Calculated properties

Q: What does r2SCAN meta-GGA give for Al3Pt2 (space group P-3m1, trigonal) (at 20 GPa)?
A: The ρ0λ along c is 26.99 10⁻¹⁶ Ω m².

Task: estimate the DFT (PBEsol) result for SnAgCu2 (space group P-6m2, hexagonal).
Answer: ρ0λ along c 7.705 10⁻¹⁶ Ω m²

Task: estimate the DFT (PBEsol) result for AlRhTaTi (space group P4mm, tetragonal) (remark: doubtful).
Answer: ρ0λ along c 23.86 10⁻¹⁶ Ω m²

Q: What does DFT (PBE) give for HfTiN2 (space group P4/mmm) (1 + 1 superlattice)?
A: The ρ0λ along c is 6.320 10⁻¹⁶ Ω m².

Task: estimate the DFT (PBEsol) result for perovskite AlTi3C (-1.5% biaxial strain in the (001) plane).
Answer: ρ0λ along c 14.17 10⁻¹⁶ Ω m², strain energy 8.080 meV/atom and direction-averaged in-plane stress σip (positive for tension) -6.264 GPa

Task: estimate the DFT (PBEsol) result for Ni2LaB2C (space group I4/mmm, tetragonal).
Answer: ρ0λ along c 18.60 10⁻¹⁶ Ω m²

Q: What does r2SCAN meta-GGA give for In (space group I4/mmm, tetragonal)?
A: The ρ0λ along c is 7.765 10⁻¹⁶ Ω m².

Q: What does DFT (PBEsol) give for δ-Ni2Al3 (at 2 GPa)?
A: The ρ0λ along c is 18.62 10⁻¹⁶ Ω m².